Computed values

PET-OMat-S (machine-learned potential) predicts that a neutral vacancy on the nitrogen sublattice in NaSr4B3N6 (Im-3m, No. 229) (vs. pure elements, 28 atoms/cell) has an E_f of 3.10 eV. HSEsol predicts that a film with its surfaces parallel to the (001) planes of NiCu3 (film thickness ca. 13 Å, Miller–Bravais indices {10-10} in the hexagonal parent, Ag substitution at the outermost Cu positions) has an average DOS within approximately ±0.2 eV of the Fermi level of 0.273 states/eV per atom. LDA predicts that Zr2IrP (P21/m) (remark: doubtful: it includes the strain energy of another functional's geometry) has a formation energy per atom of -1.12 eV/atom. LDA gives Rh4PtGa5 (110) (P4/mmm, No. 123) (8.3-Å-thick slab) (remark: doubtful: it includes the strain energy of another functional's geometry) a surface energy σ of 1.74 J m⁻². HISS+SOC gives a 2D slab of ordered HfS1.5Se0.5 (Pm, No. 6) (layer number N = 1) an IP of 6.91 eV. PBEsol gives Ta4Mo5 (I4/mmm, No. 139) a bulk modulus B of 248 GPa. SOGGA predicts that Ga substituting for Si (next to 6 Ca and 3 Sr) in SrCaSi (P31m) (1 in 9) (remark: doubtful) has a net μ_spin per cell of 0.221 Bohr magnetons and a maximum atom-resolved spin moment of 0.008 Bohr magnetons. PBEsol gives a neutral vacancy on the zirconium sublattice in ZrTa2AlC2 (P63/mmc, No. 194) (48 atoms per supercell) (remark: doubtful: the average over energy may be far from the value at the Fermi level itself, and can even change the other way) an average DOS within approximately ±0.4 eV of the Fermi level of 0.282 states/eV per atom.